Simulation summary

With r2SCAN, we obtain for tetragonal LiBaZr2F11 (I4/m) (T/K = 300) a lattice thermal conductivity of 2.1 W m⁻¹ K⁻¹, an isotopically pure lattice thermal conductivity of 2.1 W m⁻¹ K⁻¹, a phonon thermal conductivity κph in grains of size 100 nm of 1.8 W m⁻¹ K⁻¹, a thermal diffusivity due to phonons of 0.75 mm²/s, a heat capacity at constant volume (Cv) of 2.76 MJ/(m³ K) and a heat-capacity-weighted phonon–phonon linewidth in per cent of frequency of 4.0.
With r2SCAN with spin–orbit coupling, we obtain for electrons in YMgTl (P-62m) (remark: The undoped crystal's own electrons and holes change the coefficient by 10 μV/K or more up to 10²⁰ per cm³ at 300 K, up to 10²¹ at 600 K and up to 10²¹ at 900 K, and the second set's often at heavier doping and lower temperature too. Those values hang on the overlap, and on giving electrons and holes the same relaxation time. r2SCAN can close a real gap. HSE06 gives these bands no gap) a largest ratio of power factor to scattering time at 300 K of 7.4 ×10¹⁰ W/(m K² s), a largest ratio of power factor to scattering time at 600 K of 21 ×10¹⁰ W/(m K² s) and a largest ratio of power factor to scattering time at 900 K of 25 ×10¹⁰ W/(m K² s).